DFT results

GGA-PBE run on PbSe (lead(II) selenide) (space group I213, No. 199) finished: mass per unit volume = 8.50 g/cm³, decomposition energy (negative if stable) = 231 meV atom⁻¹, cohesion energy = 3.12 eV/atom; vs expt.: PbSe (Fm-3m): cohesive energy 523 kJ/mol, or 2.71 eV per atom (heats of formation); PbSe (NaCl type, Fm-3m): density 8.274 g/cm³ (300 K)
r2SCAN+U run on Ca4Mn3PtO12 (space group P21/c) finished: mass per unit volume = 5.53 g/cm³, density of states at the Fermi level = 0.113 per eV per atom
r2SCAN+U run on TiUBaO6 (space group P21/c, No. 14) finished: mass per unit volume = 6.18 g/cm³, decomposition energy (negative if stable) = -2 meV atom⁻¹
r²SCAN run on AgTe2 (space group Pa-3, No. 205) finished: mass per unit volume = 6.98 g/cm³, decomposition energy (negative if stable) = 11 meV atom⁻¹, cohesion energy = 2.51 eV/atom, density of states at the Fermi level = 0.59 per eV per atom
r²SCAN run on Cu3AuBe2 (space group C2221) finished: mass per unit volume = 9.96 g/cm³, decomposition energy (negative if stable) = 32 meV atom⁻¹, cohesion energy = 3.85 eV/atom, density of states at the Fermi level = 0.32 per eV per atom
GGA-PBE run on BaBeBF7 (space group P21, No. 4) finished: mass per unit volume = 3.46 g/cm³, decomposition energy (negative if stable) = 29 meV atom⁻¹, cohesion energy = 5.33 eV/atom
r2SCAN+rVV10 run on Ta2BAs (space group P63/mmc, No. 194) finished: mass per unit volume = 12.73 g/cm³, decomposition energy (negative if stable) = 3 meV atom⁻¹, cohesion energy = 7.29 eV/atom, density of states at the Fermi level = 0.20 per eV per atom
r²SCAN run on Ir3Os3Th2Si4 (space group P6/mmm, No. 191) finished: mass per unit volume = 14.35 g/cm³, decomposition energy (negative if stable) = 114 meV atom⁻¹, cohesion energy = 7.15 eV/atom, density of states at the Fermi level = 0.43 per eV per atom